{"compound": "α-cristobalite SiO2(101) with 4.9 single silanols per nm²", "system": "C atom (in C10H24N3W; bonded to N and 3 C; one of 2 alike) of the adsorbed product of the step O-H* + W(NtBu)2(NMe2)2 → O-W(NtBu)2(NMe2)* + HNMe2, coverage 0.61 per nm²", "method": "r²SCAN ΔSCF on r²SCAN+rVV10 geometries", "remark": "not checked against measurements; the product may have lower forms", "core-level C 1s binding-energy shift (relative to C bonded to N and 3 C in gaseous W(NtBu)2(NMe2)2) [eV]": 0.16, "initial-state part of the C 1s shift (relative to C bonded to N and 3 C in gaseous W(NtBu)2(NMe2)2) [eV]": 0.65, "final-state (screening) part of the C 1s shift (relative to C bonded to N and 3 C in gaseous W(NtBu)2(NMe2)2) [eV]": -0.49}